Calculated properties

Cu2BaSb2Se6 (No. 2) | DFT (PBEsol) | volume: 30.4 Å³/atom
GaGeSb (R-3m), neutral H interstitial, 24-atom cell, from the pure elements | DFT (r2SCAN) | defect formation energy: 1.23 eV
Pd3Pt3Ti2 (No. 194), neutral Pt antisite on the Pd site, 48-atom cell, from the pure elements | DFT (PBEsol) | defect formation energy: -0.21 eV
Sc2NO (R-3m), neutral O vacancy, 28-atom cell, from the pure elements | MACE-MPA-0 (machine-learned potential) | defect formation energy: 6.67 eV
Ti3Ge (No. 139), Sn dopant on a Ge site, 1 in 9 | hybrid DFT (HSE06) | density of states within about 0.4 eV of the Fermi level: 0.680 states/eV per atom
Ga5In2Sb7 (No. 8) | DFT (r2SCAN) | energy of formation: -0.22 eV/atom
YTlSSe (P63mc), P substituting for Se, 1 in 8 | DFT (r2SCAN) | lattice constant a: 4.088 Å | lattice constant c: 15.19 Å | mean distance from the doped site to its 6 nearest neighbours: 2.924 Å | change in volume per atom: -0.716 %
IrCaP (No. 109), (100)-oriented surface, 8.3 Å film | DFT (PBEsol) | density of states within about 0.2 eV of the Fermi level: 0.443 states/eV per atom
Al4Cu3AgTi4 (No. 38), neutral Ti vacancy (next to 2 Ag, 7 Al, 3 Cu and 4 Ti), 36-atom cell | DFT (r2SCAN) | mean outward shift of the defect site's first shell of neighbours: 0.010 Å | largest shift of a host atom: 0.050 Å
AlGa6InP8 (No. 1), neutral Al antisite on the Ga site (site 5 of 6), 32-atom cell | CAM-B3LYP | calculated widest gap near the Fermi level: 3.994 eV | calculated gap between filled and empty levels: 3.994 eV
VZrO4 (No. 13), neutral Cu at an interstitial site, 24-atom cell | r²SCAN+D3(BJ)-ATM | calculated widest gap near the Fermi level: 0.434 eV | calculated gap between filled and empty levels: 0.023 eV
MoNiSi (Pnma), (100) surface, 8.9 Å film | DFT (r2SCAN) | work function: 4.83 eV
InHf4C2As (No. 187), neutral C antisite on the As site, 32-atom cell | DFT (r2SCAN) | mean outward shift of the defect site's first shell of neighbours: -0.194 Å | largest shift of a host atom: 0.197 Å
InZn2La2 (No. 127), neutral La self-interstitial, 30-atom cell, from the pure elements | DFT (r2SCAN) | defect formation energy: 1.96 eV
InGaAl3Sb5 (Imm2), (010) surface, 6.6 Å film | DFT (r2SCAN) | electron affinity: 4.72 eV
AlMo (No. 129) | PBEsol+DMFT | largest lasting moment of a d shell in the paramagnet: 0.065 μB | largest instantaneous moment of a d shell: 1.738 μB | mass enhancement of the quasiparticles: 1.082
Al2Fe5 (No. 166), (0001)-oriented surface, 11.6 Å film | DFT (r2SCAN) | work function: 4.05 eV
Be4CoAl (F-43m), neutral Co vacancy, 48-atom cell | DFT (PBEsol) (remark: doubtful: the moment doesn't fit the electron count, so bands are partly filled on this k-mesh) | net spin moment of the cell: 0.551 μB | largest spin moment on one atom: 0.073 μB
ZnMg4Ca2, (0001) thin film, about 15 Å thick (on the ordered crystal's own axes), with Cd for the outermost Mg | hybrid DFT (HSE06) | work function: 4.01 eV
Zn2Ag2Ca (No. 139) | hybrid DFT (HSE06) | density of states within about 0.2 eV of the Fermi level: 0.365 states/eV per atom
AlAuLu (No. 157), In dopant on an Al site, 1 in 9 | HSEsol | density of states within about 0.4 eV of the Fermi level: 0.396 states/eV per atom
LaRhSn3 (I4mm), neutral B interstitial, 25-atom cell | GAM | density of states within about 0.4 eV of the Fermi level: 0.589 states/eV per atom
In2Sc3Te6 (No. 12), (110)-oriented surface, 5.9 Å film | DFT (r2SCAN) | calculated band gap: 0.00 eV
Al5In3PAs7 (No. 6), neutral Al antisite on the As site (site 7 of 7), 32-atom cell, from the pure elements | DFT (r2SCAN) (remark: doubtful) | defect formation energy: 3.52 eV